Ag2AuSbS4 (#31) by r2SCAN shifted to the HSE06 gap -> calculated offset of the absorption onset above the band gap 0.06 eV, photon energy hν at the 10 per micron onset of direct absorption 2.30 eV, α at 589 nm (direct transitions only) 7.7 per μm, ideal PCE at 0.5 μm absorber thickness (direct transitions only) 29.4 %
Ca2H3I (#164) by r2SCAN shifted to the HSE06 gap -> calculated offset of the absorption onset above the band gap 0.80 eV, photon energy hν at the 10 per micron onset of direct absorption 3.42 eV, α at 589 nm (direct transitions only) 0.00 per μm, ideal PCE at 0.5 μm absorber thickness (direct transitions only) 2.1 %